amorphous SiO$_{2}$ on the (010) surface of β-Ga$_{2}$O$_{3}$, Ga atom (bonded to 4 O at 1.83 to 1.88 Å; 5.3 Å into the β-Ga2O3 from the interface) in a stack | HSE06 (remark: one small model of the interface) | intrinsic-atomic-orbital (IAO) charge of Ga (ground state): 1.15 e
HfO$_{2}$ layer on the (110) surface of GaAs, Ga atom (bonded to 4 As at 2.44 to 2.46 Å; 7.1 Å into the GaAs from the interface) in a stack | HSE06 (remark: one small model of the interface) | intrinsic-atomic-orbital (IAO) charge of Ga (ground state): 0.08 e
HfO$_{2}$ on InGaZn$_{4}$O$_{7}$ (both amorphous), Ga atom (bonded to 3 O at 1.88 to 1.94 Å and 1 N at 1.90 Å; bonded to the added N; at the interface) at an O vacancy with 2 N in place of 2 O beside it (charge 0; 1.1 Å into the amorphous InGaZn4O7 from the interface) in a stack | HSE06 (remark: one small model of the interface; includes a wider rearrangement of the stack) | intrinsic-atomic-orbital (IAO) charge of Ga (ground state): 0.82 e
amorphous Al$_{2}$O$_{3}$ on the (-201) surface of β-Ga$_{2}$O$_{3}$, Ga atom (bonded to 4 O at 1.83 to 1.92 Å; 0.4 Å into the β-Ga2O3 from the interface) in a stack | HSE06 (remark: one small model of the interface; the glass has partly ordered) | intrinsic-atomic-orbital (IAO) charge of Ga (ground state): 1.16 e